{"compound": "tetragonal MgIrLi2 intermetallic", "space_group": "I4/mmm, no. 139", "method": "DFT-r2SCAN", "remark": "without LO-TO splitting", "highest optical phonon frequency at Γ [cm⁻¹]": 446}
{"compound": "MgHf3N", "space_group": "Pm-3m", "method": "PET-OMat-S (machine-learned potential)", "remark": "without LO-TO splitting", "highest optical phonon frequency at Γ [cm⁻¹]": 521}
{"compound": "tetragonal CaScPb6 intermetallic", "space_group": "P4/mmm, no. 123", "method": "PET-OMat-S (machine-learned potential)", "remark": "without LO-TO splitting", "highest optical phonon frequency at Γ [cm⁻¹]": 137}
{"compound": "orthorhombic CoPd5 intermetallic", "space_group": "Amm2, no. 38", "method": "PET-OMat-S (machine-learned potential)", "remark": "without LO-TO splitting", "highest optical phonon frequency at Γ [cm⁻¹]": 218}
{"compound": "trigonal Pd2PTe3", "space_group": "P-3m1, no. 164", "method": "DFT-r2SCAN", "remark": "without LO-TO splitting", "highest optical phonon frequency at Γ [cm⁻¹]": 245}
{"compound": "monoclinic niobium zirconium cobalt silicide NbZrCoSi2", "space_group": "C2/m, no. 12", "method": "PET-OMat-S (machine-learned potential)", "remark": "without LO-TO splitting", "highest optical phonon frequency at Γ [cm⁻¹]": 424}
{"compound": "trigonal Sn4Pb intermetallic", "space_group": "P-3m1, no. 164", "method": "WC", "remark": "without LO-TO splitting", "highest optical phonon frequency at Γ [cm⁻¹]": 104}
{"compound": "cubic palladium antimonide Pd7Sb", "space_group": "Fm-3m, no. 225", "method": "PET-OMat-S (machine-learned potential)", "remark": "without LO-TO splitting", "highest optical phonon frequency at Γ [cm⁻¹]": 211}